First-principles data

FeRu (space group P4/mmm, no. 123) was studied in PW91+SOC (remark: doubtful), where its density of states within about 0.2 eV of the Fermi level equals 1.338 states/eV per atom and its mean Fermi velocity equals 4.432 10⁵ m/s.